Computed values

We ran PW91 on La2YScO6 [R3, #146] (remark: doubtful) and found that its hole mass (harmonic mean over directions) is 2.101 m_e.
When ScInAl2N4 [Pm, #6] is calculated with DFT (PBEsol) (remark: doubtful), the hole mass (harmonic mean over directions) is 1.408 m_e.